BaAgAl3 (I4mm), neutral Ag on the Al site (5-fold site), 25-atom cell by r2SCAN -> DOS near EF (about ±0.4 eV) 0.399 states/eV per atom